amorphous indium-zinc oxide (1:1 In:Zn), O atom (bonded to 2 In and 2 Zn; 3.58 Å from the defect) at interstitial H (charge +1; as a hydroxyl; nearest metals In at 2.6 Å, In at 2.6 Å, In at 2.8 Å, Zn at 2.9 Å and Zn at 3.1 Å); LAK on r2SCAN geometries (remark: such values missed their lab check; a learned potential made the glass); ¹⁷O C_Q -2.61 MHz
solution equilibrium [Y(C$_2$H$_7$O$_7$P$_2$)(H$_2$O)$_6$]^2+ + H$_2$O <=> [Y(C$_2$H$_6$O$_7$P$_2$)(H$_2$O)$_7$]^+ + H^+ (water as solvent), ligand, in any protonation state: 1-hydroxyethane-1,1-diphosphonate; ωB97M-V/C-PCM//B3LYP-D4 with no outer waters and a literature proton hydration energy (remark: the same calculation in ωB97M-V/SMD missed its lab check); acid dissociation constant (pKa) at 25 °C -7.7
aluminium nitride, pair made of a silicon-for-aluminum substitution and a nitrogen self-interstitial ($\mathrm{Si_{Al}}$–$\mathrm{N_{i}}$), charge -1, spin 1/2, about C1 symmetry, nucleus: Al with 4 N at 1.89 to 1.91 Å, 2.69 Å from the atom with the most spin; DD-PBE0 on HSE06 geometries (remark: this charge is never the stable one; the isotropic part lacks core polarization); ²⁷Al Fermi contact coupling A$_{iso}$ -2.91 MHz; b(²⁷Al) = (A$_∥$ − A$_{iso}$)/2 6.89 MHz
GaAs (F-43m) at 6.25% Pb occupancy of the Ga site (1.4×10²¹ Pb atoms per cm³), periodic array of neutral dopants, at the undoped r2SCAN lattice, no spin-orbit coupling; LAK on r2SCAN geometries (remark: not checked against measurements; its carriers are neither clearly free nor bound); VBM shift upon doping, with host-core alignment 0.011 eV; unfolded spectral weight of the valence band maximum 96 %; proportion of the VBM wavefunction residing on Pb 2.6 %; minority-minus-majority spin splitting of the valence band maximum (VBM) 0.036 eV
normal spinel magnesium aluminium oxide, nickel interstitial ($\mathrm{Ni_{i}}$), with the pure elements as reservoirs; r2SCAN with HSE06 band edges (remark: a lower state may be missing; not checked against measurements); defect formation energy E^f for a mid-gap Fermi level 4.54 eV; favored charge state for the Fermi level at the gap center 2 e
bare TiN(100) surface, surface Ti atom (bonded to H and 5 N; 0.1 Å above the adsorbate-free surface's top heavy atom; one of 2 alike) beside the adsorbed product of the step H2 → H* + H* (H2 dissociates at a bond to H), coverage 0.86 per nm²; RPBE ΔSCF on r2SCAN+rVV10 geometries (remark: its lab check passed, but had no case like this; its calibration, in a metal, may not carry over; the product may have lower forms); Ti 2p3/2 BE (vs. E$_F$, one-point calibration to experiment) 454.93 eV
low-cristobalite SiO$_2$ (101) facet terminated by single silanols at 4.9/nm², C atom (in C7H9Mn; bonded to 2 H and 2 C) of the adsorbed product of the step O-H* + Mn(EtCp)2 → O-Mn(EtCp)* + EtCpH, coverage 0.61 per nm²; PBEsol ΔSCF on r2SCAN+rVV10 geometries (remark: not checked against measurements; the free molecule's spin state is unsure; the product may have lower forms); ΔE$_B$(C 1s) relative to C bound to 4 H in CH$_4$(g) -0.72 eV
O-doped wurtzite Al$_{0.75}$Sc$_{0.25}$N with O on 6.25% of anion sites and charge-compensating vacancies on 2.08% of cation sites, (0001) film at +1% biaxial strain, one quasi-random Al35Sc12N45O3 cell, uniform polarization reversal through the layered hexagonal structure; r2SCAN+rVV10; P$_s$ along c (ΔP/2) 107.0 μC/cm2; mean distance moved by the anions relative to the cations 1.024 Å; effective charge per anion over the polarization reversal path -2.96 e
fluorinated Y$_2$O$_3$(111) surface of the bixbyite phase at a F coverage of 3.1 nm⁻², ligand transfer F* + Hacac → acac* + HF, which hands acac to a top Y atom (originally bonded to 3 O and 3 F), 1.94 nm² cell; r2SCAN+rVV10 (remark: the ligand ends on another atom); r(O-Y) in the product, atoms meant to bond 4.08 Å
gaseous Co(CO)2(NO)(SMe2), name: dicarbonyl(dimethyl sulfide)(nitrosyl)cobalt; ωB97X-D3(BJ); N–Co–S interatomic angle 110 deg
beta-trisilicon tetranitride, vanadium-for-silicon substitution, charge -1, spin 1, about Cs symmetry, nucleus: Si with 4 N at 1.67 to 1.75 Å, 3.07 Å from the atom with the most spin, mean of 2 alike; PBEsol on HSE06 geometries (remark: the isotropic part lacks core polarization); Fermi-contact hyperfine coupling a for silicon-29 -12.8 MHz; ²⁹Si dipolar hyperfine coupling T (A∥ = a$_{iso}$ + 2T) -0.42 MHz
surface-hydroxylated anatase TiO$_2$(001) (4.7 OH_t/nm²), C atom (bonded to 3 H and O; one of 3 alike) of intact adsorbed Si(nPr)(OMe)3, coverage 0.78 per nm²; PBEsol ΔSCF on r2SCAN+rVV10 geometries (remark: not checked against measurements; the real surface's full reconstruction is left out); core-level C 1s binding-energy shift (relative to C bonded to 3 H and O in gaseous Si(nPr)(OMe)3, a mean over 3 such atoms) -0.26 eV
interstitial hydrogen near the interfaces of SiO$_2$ with the two polar faces of 4H-SiC (model 3), 1.2 Å into the amorphous SiO2 from interface 1, the Si face, (0001), of 4H-SiC against SiO2, bonded to 1 C at charge +1, bonded to 1 Si at charge -1, Fermi level at the VBM of 4H-SiC, against H2 molecules; HISS (remark: one site in one model; not checked against measurements); E$_{form}$(q = +1) -2.26 eV; E$_{form}$(q = 0) -0.21 eV; E$_{form}$(q = -1) 2.95 eV
gallium monophosphide, gallium self-interstitial ($\mathrm{Ga_{i}}$), net spin 0 μB at charge +3 and 1 μB at charge +2; HSE06 + one-dimensional multiphonon theory (remark: other routes probably dominate; such values missed their lab check badly, and real capture can be far faster); direct MPE hole capture cross section at 300 K (initial charge +2) 4.7e-22 cm²; direct MPE hole capture cross section at 150 K (initial charge +2) 6.2e-23 cm²; direct MPE hole capture cross section at 450 K (initial charge +2) 1.2e-21 cm²; hole capture coefficient C$_p$ at 300 K by direct multiphonon capture, initial charge state +2 6.8e-15 cm³/s; activation energy of the hole capture cross section near 300 K for charge state +2 0.07 eV
post-reaction complex of the ligand exchange WOF$_4$ + SiH$_2$I$_2$ → WOF$_3$I + SiH$_2$FI in the gas phase, singlet; ωB97X-D3(BJ); W-F internuclear distance for the bond broken in going from reactants to products 2.47 Å; Mayer bond order of the W–F bond broken in the reaction 0.12; Si-I internuclear distance for the bond broken in going from reactants to products 3.59 Å; Mayer bond order of the Si–I bond broken in the reaction 0.05; d(W–I) for the bond formed by the reaction 2.65 Å; W–I Mayer BO (bond made in the reaction) 1.04
gas-phase formation of SiH$_2$BrN(CH$_3$)$_2$ and H$_2$ from SiH$_3$N(CH$_3$)$_2$ and HBr by protonolysis; transition-state theory with Eckart tunneling on PBE0-D3(BJ)//ωB97X-D3(BJ) (remark: the same calculation in ωB97M-V missed its lab check on rates); log10 of the bimolecular rate constant in cm³/(molecule·s) at 100 °C (high-pressure limit) -25.9; log10 of the bimolecular rate constant in cm³/(molecule·s) at 200 °C (high-pressure limit) -23.3; log10 of the bimolecular rate constant in cm³/(molecule·s) at 300 °C (high-pressure limit) -21.5; log10 of the bimolecular rate constant in cm³/(molecule·s) at 400 °C (high-pressure limit) -20.3